Computed values

tetragonal Cr1 Zn1 Zr2(110) surface (P4/mmm, no. 123) (9.2 Å thick) was studied in DFT (PBEsol), where its surface energy equals 1.87 J/m^2.

cubic Hf1 N1 Zr3 (Pm-3m, no. 221) was studied in DFT (r2SCAN), where its calculated electronic band gap equals 0.00 eV.

Within PBEsol+D3(BJ), pyrite LiO2(001) surface (9.6 Å thick) is found to have an ionisation energy of 4.75 eV.

Ta4RhCo (P4/mcc) was studied in DFT (PBEsol), where its volume per atom equals 15.9 Å3/atom.

Within SG4, Zr substituting for Ti (ZrTi) in rhombohedral Mg1 N1 Ti3 (R-3m, no. 166) (substituted fraction x = 1/21) (remark: doubtful: it includes the strain energy of another functional's geometry) is found to have a substitutional energy of 0.16 eV.

Within hybrid DFT (HSE06), the (10-10) surface of Y3PBi2 (P-3m1) (14.6 Å film) is found to have an electronic DOS in a window of about ±0.2 eV centered on the Fermi energy of 0.282 states/eV per atom.

tetragonal Mn1 Pt7 Si2(100) surface (I4/mmm, no. 139) (7.9 Å thick) was studied in DFT (PBEsol) (remark: not the ground state), where its net spin moment equals 0.41 μ_B/atom.

Li2H8AsPC2O6 (P21) was studied in HSE06+D3, where its volumetric mass density equals 2.051 g cm⁻³, its mean nearest-neighbour distance equals 1.298 Å, its cell length a equals 9.385 Å, its lattice constant b equals 4.597 Å, its c-axis lattice parameter equals 9.376 Å and its cell angle beta (conventional cell) equals 97.21 degrees.

orthorhombic Ca1 In2 Ni1(001) surface (Cmcm, no. 63) (7.5 Å thick) was studied in DFT (r2SCAN), where its work function equals 3.96 eV.

Within hybrid DFT (HSE06), Al substituting for In (AlIn) in tetragonal Ag1 Cd2 In1 S4 (I-42m, no. 121) (substituted fraction x = 1/5) is found to have a calculated widest gap in the density of states around EF of 1.870 eV and a calculated ε(lowest unoccupied) − ε(highest occupied) of 1.870 eV.

The (10-10) surface of Ta4Nb5 (P-3m1) (12.0 Å film) was studied in DFT (PBEsol), where its calculated electronic band gap equals 0.00 eV.

The neutral Sn vacancy (VSn) (next to 6 S) in a sheet of S7 Sn4 Te1 (36-site supercell) was studied in DFT (PBEsol) (remark: doubtful), where its electron affinity (EA) equals 5.47 eV.